Formula & Symmetry & Case & Method & Remark & ΔEf [eV atom⁻¹] & observed \\
\hline
TiVGeSi3 & C222 & - & PBEsol & - & -0.54 & - \\
TiNbSi₄ & Amm2, no. 38 & - & PBE & doubtful: it includes the strain energy of another functional's geometry & -0.48 & - \\
InGa₅P₃SbAs₂ & Pm, no. 6 & - & PBE+SOC & doubtful: it includes the strain energy of another functional's geometry & -0.28 & - \\
LaFe₂P₂ & I4/mmm, no. 139 & - & PET-OMat-S (machine-learned potential) & - & -1.01 & - \\
ordered Sr₀.₅Ca₀.₅RuO₃ & I4̄2m, no. 121 & - & MACE-MPA-0 (machine-learned potential) & - & -1.92 & - \\
SnGeSi6O16 & Fmmm & - & SevenNet-l3i5 (machine-learned potential) & - & -2.26 & - \\
Al₈N₂As₄SbP & Fmm2, no. 42 & - & r²SCAN & - & -0.56 & - \\
ordered InP₀.₂As₀.₈ & I4̄m2, no. 119 & - & PET-MAD-S 1.6 (machine-learned potential) & - & -0.38 & - \\
1T-NbS₂ & - & - & PET-OMat-S (machine-learned potential) & doubtful: it includes the strain energy of another functional's geometry & -0.97 & NbS2 (phase not stated): formation enthalpy -356 kJ/mol, or -1.23 eV/atom (298.15 K) \\
InAlGaSbAs2 & C2 & - & PET-OMAD-S+D3(BJ) (machine-learned potential) & - & -0.15 & - \\
pyrite-type PdSe₂ & - & - & r²SCAN & - & -0.29 & - \\
TiSn₃Se₈ & P2/m, no. 10 & atomically thin sheet, 1 layer & PET-OMat-S (machine-learned potential) & doubtful: it includes the strain energy of another functional's geometry & -0.50 & - \\
TiNi₄As₂ & P4₂/mnm, no. 136 & - & PBE & doubtful: it includes the strain energy of another functional's geometry & -0.37 & - \\
CoNiSi4 & R-3m & - & PBE & doubtful: it includes the strain energy of another functional's geometry & -0.39 & - \\
PtPdSi₂ & P2₁/m, no. 11 & - & rev-vdW-DF2 & doubtful: it includes the strain energy of another functional's geometry & -0.56 & - \\
ordered Sn₀.₅Si₀.₅O₂ & I4₁md, no. 109 & - & MS2 & doubtful: it includes the strain energy of another functional's geometry & -2.08 & - \\
CaCu4Pt & P-6m2 & - & PBEsol & - & -0.28 & - \\
B₈N₄AsP₃ & R3m, no. 160 & - & SevenNet-0 (machine-learned potential) & - & -0.25 & - \\
ordered Hf₀.₂Zr₀.₈N & R3̄m, no. 166 & - & PBE & doubtful: it includes the strain energy of another functional's geometry & -1.75 & - \\
ordered In₀.₂Ga₀.₂Al₀.₆As & Imm2, no. 44 & - & PBE+D3(BJ) & doubtful: it includes the strain energy of another functional's geometry & -0.33 & - \\
C54 TiSi₂ & Fddd, no. 70 & - & PBE & doubtful: it includes the strain energy of another functional's geometry & -0.55 & formation enthalpy -42.9 kcal/mol (orthorhombic) \\
ordered Hf₀.₅Zr₀.₂₅Ti₀.₂₅S₂ & - & atomically thin sheet & r²SCAN & - & -1.72 & - \\
Ti₃SnO₈ & P3m1, no. 156 & - & SCAN & doubtful: it includes the strain energy of another functional's geometry & -2.77 & - \\
Ti₂ZrRuO₈ & Immm, no. 71 & - & SevenNet-0 (machine-learned potential) & - & -2.56 & - \\
Fe₂CoNi & P4/mmm, no. 123 & - & PBE & - & 0.01 & - \\
β-GaTe & - & atomically thin sheet, 1 layer & PET-OMAD-S (machine-learned potential) & doubtful: it includes the strain energy of another functional's geometry & -0.30 & - \\
ordered InSe₀.₅S₀.₅ & R3m, no. 160 & atomically thin sheet, 1 layer & PBEsol+D3(BJ) & doubtful: it includes the strain energy of another functional's geometry & -0.41 & - \\
Pb6Sn4Se3STe6 & C2 & - & PBEsol & - & -0.39 & - \\
Sc2In2Al3N7 & R3m & - & vdW-DF-cx & doubtful: it includes the strain energy of another functional's geometry & -1.26 & - \\
In4P3Sb & I-42m & - & PBE & doubtful: it includes the strain energy of another functional's geometry & -0.19 & - \\
Hf3ZrS8 & P2/m & - & LDA & - & -1.82 & - \\
Co3NiPd4 & R-3m & - & SevenNet-0 (machine-learned potential) & - & 0.09 & - \\